Hf<sub>3</sub>S<sub>5</sub>Se (R3, no. 146) by rev-vdW-DF2 -> E<sub>f</sub> -1.7 eV/atom
bismuth telluride (Fmm2, no. 42) by PET-OMAD-S (machine-learned potential) (remark: doubtful: it includes the strain energy of another functional's geometry) -> E<sub>f</sub> -0.2 eV/atom; vs observed: Bi2Te3 (R-3m): formation enthalpy = -77.4 kJ/mol (298 K)
LiIn2Te3I (Cm) by DFT (PBEsol) -> directionally averaged hole effective mass (harmonic mean) 0.371 mₑ
Ba2BiTaO6 (R-3), at 6 GPa by DFT (r2SCAN) -> volume per atom 15 Å³/atom
ZnNbF<sub>6</sub> (Fm-3m, no. 225), -0.5% biaxial strain parallel to (001) by TM (remark: doubtful: the average over energy may be far from the value at the Fermi level itself, and can even change the other way) -> average DOS within approximately ±0.2 eV of the Fermi level 1.831 states/eV per atom
Sc2Nb2Fe2SiGe3 (Cm), -0.75% biaxial strain in the (100) plane by hybrid DFT (HSE06) -> average DOS within approximately ±0.2 eV of the Fermi level 0.450 states/eV per atom, strain energy per atom 1.642 meV atom⁻¹, ⟨σ<sub>∥</sub>⟩ (tension positive) -2.234 GPa
NiCu (P3m1, no. 156), P = 2 GPa by rSCAN -> magnetic moment per atom 0.3 μ_B/atom
Sr2RhCdN (P4/mmm), on the lattice of Sr2RhZnN by DFT (r2SCAN) -> c<sub>33</sub> 284.7 GPa, c<sub>44</sub> 34.70 GPa, Voigt-Reuss-Hill Poisson ratio ν<sub>VRH</sub> 0.288, longitudinal sound velocity v<sub>l</sub> (polycrystalline) 4.568 km/s, polycrystalline shear wave velocity 2.492 km/s, Debye temperature (elastic) 295.0 K
In3Al2P5 (R3m) by DFT (PBEsol) -> extinction coefficient k at 193 nm 2.591
Li7Mn5O12 (P2/m), -3% biaxial strain in the (100) plane by hybrid DFT (HSE06) -> largest atomic spin magnetic moment 2.249 μ_B
CaS2 (Pa-3) by MN12-SX -> calculated minimum direct band gap 3.902 eV
CoCu<sub>3</sub> (P4/nmm, no. 129) by DFT (PBEsol) -> average DOS within approximately ±0.2 eV of the Fermi level 0.580 states/eV per atom, near-E<sub>F</sub> spin polarization -44.37 %, MCA energy (positive for easy-axis anisotropy) -0.055 meV atom⁻¹, MAE per unit volume (positive for easy-axis anisotropy) -0.795 MJ/m³, orbital moment m<sub>orb</sub> of the most strongly magnetic element 0.060 μ_B, Hill shear modulus 70.90 GPa
TiPt<sub>2</sub>S<sub>3</sub>Se<sub>3</sub> (P3m1, no. 156), +1.6% biaxial strain parallel to (0001) by HSE06+D3 -> cell length a 3.624 Å, c-axis lattice parameter 16.55 Å, ρ 6.803 g cm⁻³, mean nearest-neighbour (NN) spacing 2.446 Å, distance from platinum to the closest atom in its first coordination shell 2.405 Å, distance from platinum to the furthest atom in its first coordination sphere 2.467 Å
Mg<sub>3</sub>Y<sub>3</sub>RhAgAu (P-6, no. 174) by PET-MAD-S 1.6 (machine-learned potential) -> c<sub>44</sub> 38.60 GPa, Voigt-Reuss-Hill Poisson ratio ν<sub>VRH</sub> 0.348, longitudinal sound velocity v<sub>l</sub> (polycrystalline) 3.930 km/s, polycrystalline shear wave velocity 1.899 km/s, Debye temperature (elastic) 225.1 K
Pt<sub>2</sub>BiSbAs<sub>2</sub> (P2<sub>1</sub>, no. 4) by hybrid DFT (HSE06) -> calculated bandgap 0.0 eV
Hf<sub>2</sub>SnSiO<sub>8</sub> (Imm2, no. 44) by DFT (r2SCAN) -> CBM effective mass 0.44 mₑ